Simulation summary

SOCl2 (P21/m) (at 1 GPa) was studied in HSE06+D3(BJ), where its min. optical phonon freq. at Γ (imag. as negative) equals 46.82 cm⁻¹. InAl2NP2 (P3m1) (pressurized to 8 GPa) was studied in DFT-PBEsol, where its min. optical phonon freq. at Γ (imag. as negative) equals 57.07 cm⁻¹, its direction-averaged lattice contribution to the thermal conductivity at 300 K equals 27.49 W m-1 K-1, its κL perpendicular to c at 300 K equals 32.01 W m-1 K-1, its lattice thermal conductivity in the c direction at 300 K equals 18.46 W m-1 K-1 and its direction-averaged lattice contribution to the thermal conductivity at 300 K with every element isotopically pure equals 27.54 W m-1 K-1. Within PET-OMAD-S (machine-learned potential), BeHg3S4 (I-42m) ((001) plane strained biaxially by -1%) is found to have a min. optical phonon freq. at Γ (imag. as negative) of 31.89 cm⁻¹. GaBNP (P3m1) was studied in DFT-PBEsol, where its min. optical phonon freq. at Γ (imag. as negative) equals -76.01 cm⁻¹. Within CHGNet 0.3.0 (machine-learned potential), LaNi2P2 (I4/mmm) (at 6 GPa) is found to have a min. optical phonon freq. at Γ (imag. as negative) of 91.55 cm⁻¹. Within SOGGA, Al5N3O3 (Pmm2) is found to have a min. optical phonon freq. at Γ (imag. as negative) of 107.8 cm⁻¹. WPtAg (P4/nmm) ((001) plane strained biaxially by -2.4%) was studied in DFT-PBEsol, where its min. optical phonon freq. at Γ (imag. as negative) equals 47.55 cm⁻¹. SeICl (P1) was studied in HSE06+D3, where its min. optical phonon freq. at Γ (imag. as negative) equals 28.65 cm⁻¹.